Formula & Space group & Method & Result & experiment \\
\hline
SiZr$_{3}$ & I$\bar{4}$ & r2SCAN & calculated density 6.05 g cm⁻³; decomposition energy (negative if stable) 46 meV per atom; crystal binding energy relative to isolated atoms 6.01 eV/atom; electronic density of states at the Fermi level N(E$_{F}$) 1.10 per eV per atom & - \\
Ag$_{3}$LaSb$_{2}$ & P4/nmm & r2SCAN+rVV10 & calculated density 8.38 g cm⁻³; decomposition energy (negative if stable) 22 meV per atom; crystal binding energy relative to isolated atoms 3.77 eV/atom; electronic density of states at the Fermi level N(E$_{F}$) 0.18 per eV per atom & - \\
HfPZn & R$\bar{3}$m & r2SCAN+rVV10 & calculated density 8.81 g cm⁻³; decomposition energy (negative if stable) 306 meV per atom; crystal binding energy relative to isolated atoms 4.64 eV/atom; electronic density of states at the Fermi level N(E$_{F}$) 0.18 per eV per atom & - \\
Pr2Cd3Sb4 & Cmc21 & r2SCAN+rVV10 & calculated density 7.45 g cm⁻³; decomposition energy (negative if stable) 16 meV per atom; electronic density of states at the Fermi level N(E$_{F}$) 0.30 per eV per atom & - \\
BNiSb$_{2}$ & Cmcm & r2SCAN+rVV10 & calculated density 7.30 g cm⁻³; decomposition energy (negative if stable) 403 meV per atom; crystal binding energy relative to isolated atoms 3.95 eV/atom; electronic density of states at the Fermi level N(E$_{F}$) 0.43 per eV per atom & - \\
Mg2HgO3 & C2/m & r2SCAN+rVV10 & calculated density 7.09 g cm⁻³; crystal binding energy relative to isolated atoms 4.30 eV/atom & - \\
CuRuO4 & P21/c & r2SCAN+rVV10 & calculated density 6.32 g cm⁻³; crystal binding energy relative to isolated atoms 4.60 eV/atom; electronic density of states at the Fermi level N(E$_{F}$) 0.562 per eV per atom & - \\
Cu$_{2}$NiO$_{3}$ & P2/c & r2SCAN+U & calculated density 6.47 g cm⁻³; decomposition energy (negative if stable) 39 meV per atom & - \\
Ca3TeSe2 & P63/mmc & r2SCAN & calculated density 3.98 g cm⁻³; decomposition energy (negative if stable) 26 meV per atom; crystal binding energy relative to isolated atoms 4.43 eV/atom & - \\
GaMn$_{3}$Y$_{2}$ & R$\bar{3}$m & r2SCAN & calculated density 5.72 g cm⁻³; decomposition energy (negative if stable) 57 meV per atom; crystal binding energy relative to isolated atoms 3.73 eV/atom; electronic density of states at the Fermi level N(E$_{F}$) 0.74 per eV per atom & - \\
In$_{2}$N$_{3}$Sc & Cm & r2SCAN & calculated density 6.21 g cm⁻³; decomposition energy (negative if stable) 94 meV per atom; crystal binding energy relative to isolated atoms 4.56 eV/atom; electronic density of states at the Fermi level N(E$_{F}$) 0.01 per eV per atom & - \\
Be$_{2}$CdO$_{3}$ & Pca2$_{1}$ & r2SCAN & calculated density 5.50 g cm⁻³; decomposition energy (negative if stable) 44 meV per atom; crystal binding energy relative to isolated atoms 5.23 eV/atom & - \\
BBe$_{4}$N & I4$_{1}$/amd & r2SCAN & calculated density 2.36 g cm⁻³; crystal binding energy relative to isolated atoms 4.70 eV/atom & - \\
VSb3S6 & P21/m & r2SCAN+rVV10 & calculated density 4.28 g cm⁻³; decomposition energy (negative if stable) 39 meV per atom; crystal binding energy relative to isolated atoms 3.70 eV/atom & - \\
SrHfPtAu2 & Pmmm & r2SCAN & calculated density 12.93 g cm⁻³; decomposition energy (negative if stable) 222 meV per atom; crystal binding energy relative to isolated atoms 4.88 eV/atom; electronic density of states at the Fermi level N(E$_{F}$) 0.39 per eV per atom & - \\
Ba$_{2}$Cu$_{2}$Se$_{3}$ & P2$_{1}$/m & r2SCAN & calculated density 5.82 g cm⁻³; decomposition energy (negative if stable) 91 meV per atom; crystal binding energy relative to isolated atoms 4.12 eV/atom & - \\
F$_{6}$MnRe & P2/c & r2SCAN+U & calculated density 5.30 g cm⁻³; decomposition energy (negative if stable) 25 meV per atom & - \\
ScAlZrSe5 & P2_1/m & r2SCAN+rVV10 & calculated density 4.53 g cm⁻³; decomposition energy (negative if stable) 10 meV per atom; crystal binding energy relative to isolated atoms 4.94 eV/atom & - \\
Ni2WAl & P-1 & r2SCAN & calculated density 10.86 g cm⁻³; decomposition energy (negative if stable) 79 meV per atom; electronic density of states at the Fermi level N(E$_{F}$) 0.46 per eV per atom & - \\
O$_{3}$ScSi & Fd$\bar{3}$m & r2SCAN & calculated density 4.12 g cm⁻³; decomposition energy (negative if stable) 302 meV per atom; crystal binding energy relative to isolated atoms 6.46 eV/atom; electronic density of states at the Fermi level N(E$_{F}$) 0.05 per eV per atom & - \\
Co$_{4}$Ge & I4/m & r2SCAN & calculated density 8.99 g cm⁻³; crystal binding energy relative to isolated atoms 4.52 eV/atom; electronic density of states at the Fermi level N(E$_{F}$) 0.772 per eV per atom & - \\
Mg3Sn & Pm-3m & r2SCAN & calculated density 3.60 g cm⁻³; crystal binding energy relative to isolated atoms 2.24 eV/atom; electronic density of states at the Fermi level N(E$_{F}$) 0.338 per eV per atom & - \\
CoMg & P4/mmm & r2SCAN & calculated density 4.45 g cm⁻³; decomposition energy (negative if stable) 85 meV per atom; crystal binding energy relative to isolated atoms 3.13 eV/atom; electronic density of states at the Fermi level N(E$_{F}$) 0.44 per eV per atom & - \\
InMg$_{2}$O$_{4}$ & P1 & r2SCAN & calculated density 4.75 g cm⁻³; decomposition energy (negative if stable) 116 meV per atom; crystal binding energy relative to isolated atoms 4.70 eV/atom & - \\
Cu$_{2}$F$_{9}$K$_{3}$ & R$\bar{3}$c & r2SCAN & calculated density 3.51 g cm⁻³; decomposition energy (negative if stable) 18 meV per atom; crystal binding energy relative to isolated atoms 3.64 eV/atom & - \\
AlHLiO & Pm & r2SCAN+rVV10 & calculated density 1.80 g cm⁻³; decomposition energy (negative if stable) 212 meV per atom; crystal binding energy relative to isolated atoms 4.08 eV/atom & - \\
BaCaGe & Pnma & r2SCAN & calculated density 4.16 g cm⁻³; decomposition energy (negative if stable) -36 meV per atom; crystal binding energy relative to isolated atoms 3.39 eV/atom & - \\
cassiterite (stannic oxide) & - & r2SCAN+rVV10 & calculated density 6.95 g cm⁻³; crystal binding energy relative to isolated atoms 5.01 eV/atom & density = 6950 kg/m³ (tetragonal, 293 K), cohesive energy = 4.7372 eV per atom (tetragonal, 0 K) \\
Cd$_{2}$Li$_{6}$O$_{8}$ & R3m & r2SCAN+rVV10 & calculated density 4.21 g cm⁻³; decomposition energy (negative if stable) 77 meV per atom; crystal binding energy relative to isolated atoms 3.62 eV/atom; electronic density of states at the Fermi level N(E$_{F}$) 0.09 per eV per atom & - \\
Bi$_{2}$NiSe$_{5}$Sr & C2/m & r2SCAN & calculated density 6.51 g cm⁻³; decomposition energy (negative if stable) 97 meV per atom; crystal binding energy relative to isolated atoms 3.38 eV/atom & - \\
In$_{2}$N$_{4}$W & Cmcm & r2SCAN & calculated density 8.10 g cm⁻³; decomposition energy (negative if stable) 103 meV per atom; crystal binding energy relative to isolated atoms 4.72 eV/atom & - \\
AlLiTe$_{4}$Zn$_{2}$ & I$\bar{4}$2m & r2SCAN+rVV10 & calculated density 4.88 g cm⁻³; decomposition energy (negative if stable) 8 meV per atom; crystal binding energy relative to isolated atoms 3.02 eV/atom & - \\